{"formula": "amorphous InGaZnO4 of low density (5.24 g/cm³)", "case": "O atom (bonded to 1 In and 2 Ga; 3.96 Å from the defect) at an O vacancy holding one H (charge +1; as H on metal; the missing O was bonded to 1 In, 1 Ga and 1 Zn; nearest metals Zn at 1.8 Å, In at 2.0 Å, Ga at 2.8 Å, Zn at 3.0 Å and Zn at 3.3 Å)", "xc": "LAK on r2SCAN geometries", "remark": "such values missed their lab check; a learned potential made the glass; the structure isn't a minimum in HSE06", "C_Q (e²qQ/h) of ¹⁷O [MHz]": 5.46}